amorphous-phase InGaZnO₄, In atom (bonded to 6 O at 2.06 to 2.34 Å), defect-free, quenched sample 4 by HSE06 on r²SCAN geometries (remark: such values missed their lab check, which had only other elements; a learned potential made the glass) -> ¹¹⁵In C_Q -275 MHz